Simulation summary

formula & space group & case & functional & remark & specific surface energy [J/m^2] \\
\hline
CaMg$_5$La$_4$(101) slab & P4/mmm & 15.4 Å film & r2SCAN & - & 0.87 \\
In2Ga3AsSb4 & R3m & (11-20) surface, 8.8 Å film & PBEsol & - & 0.49 \\
Pd$_4$Te(110) slab & P$\bar{4}$2$_1$c & 15.2 Å film & r2SCAN & - & 0.77 \\
Co2CuAl2 & I4/mmm & (110) surface, 8.0 Å film & PBEsol & - & 1.77 \\
Ni3Ag3Sn2 & R-3m & (11-20) surface, 6.5 Å film & HSE06 & doubtful: it includes the strain energy of another functional's geometry & 1.03 \\
Mg$_3$HfTi$_2$N$_6$(010) slab & C2/m & 13.8 Å film & HSEsol & doubtful: it includes the strain energy of another functional's geometry & 2.74 \\
MgIn$_2$(10$\bar{1}$0) slab & P$\bar{6}$2m & 19.4 Å film & SG4 & doubtful: it includes the strain energy of another functional's geometry & 0.69 \\
NaLi2Sb & Fm-3m & (110) surface, 16.7 Å film & PET-MAD-S 1.6 (machine-learned potential) & - & 0.57 \\
Ru$_2$NiGeSi$_2$(110) slab & P4/mmm & 4.2 Å film & r2SCAN & - & 1.27 \\
La$_3$Co(100) slab & Pnma & 6.9 Å film & r2SCAN & - & 0.89 \\
V3Mn & Fm-3m & (110) surface, 8.2 Å film & r2SCAN & - & 2.93 \\
MgSc3Fe2 & P4/mmm & (110) surface, 11.0 Å film & HSE12s & doubtful: it includes the strain energy of another functional's geometry & -0.86 \\
FrGaS$_2$(001) slab & C2/c & 10.9 Å film & r2SCAN & - & 0.43 \\
MgIn$_2$Ga$_2$(100) slab & P4/mbm & 10.8 Å film & HSE06 & doubtful: it includes the strain energy of another functional's geometry & 0.57 \\
Ta$_2$Ir$_2$AlSb(110) slab & I$\bar{4}$2d & 6.4 Å film & HSE06 & doubtful: it includes the strain energy of another functional's geometry & 2.47 \\
La2AgSi & P21/m & (010) surface, 6.6 Å film & mBEEF & doubtful: it includes the strain energy of another functional's geometry & 0.81 \\
RbNaSe(100) slab & P4/nmm & 12.0 Å film & LDA & doubtful: it includes the strain energy of another functional's geometry & 0.46 \\
Co$_2$Pd$_3$Ni$_2$(11$\bar{2}$0) slab & R3m & 6.5 Å film & SOGGA & doubtful: it includes the strain energy of another functional's geometry & 2.22 \\
Co$_2$Pt$_6$Ni(010) slab & Fmmm & 16.8 Å film & MACE-MPA-0 (machine-learned potential) & - & 1.68 \\
Ge$_{11}$C(100) slab & C2 & 12.2 Å film & LDA & doubtful: it includes the strain energy of another functional's geometry & 0.76 \\
CuIn$_3$(110) slab & P2$_1$/m & 10.6 Å film & r2SCAN & - & 0.53 \\
Ni2Zr3Ge4 & C2/m & (010) surface, 4.0 Å film & PET-OMat-S (machine-learned potential) & - & 1.40 \\
Mg$_2$HgZn$_2$Te$_5$(100) slab & Imm2 & 6.7 Å film & SOGGA & doubtful: it includes the strain energy of another functional's geometry & 0.33 \\
YbAu$_2$(110) slab & I4/mmm & 5.2 Å film & SG4 & doubtful: it includes the strain energy of another functional's geometry & 0.75 \\